Calculated properties

At the DD-PBE0 on HSE06 geometries level, the point defect Ru$_\text{C}$ in diamond (C) (charge +1, spin 1/2, about D2d symmetry, nucleus: Ru with 12 C at 1.82 to 2.58 Å, part of the defect and with the most spin) (remark: not checked against measurements) shows a quadrupolar coupling constant of ruthenium-101 of 198 MHz.